{"formula": "Sr3Zn4Sb4", "sg": "C2/m", "case": "V_Sb^{0} defect (6-fold site), 33-atom supercell, elemental reference states", "xc": "DFT (r2SCAN)", "energy of formation [eV]": -1.16}
{"formula": "GeSi2", "sg": "P3m1", "case": "V_Ge^{0} defect (next to 4 Ge), Ge-rich limit, 48-atom supercell", "xc": "RPBE", "remark": "doubtful", "energy of formation [eV]": 2.03}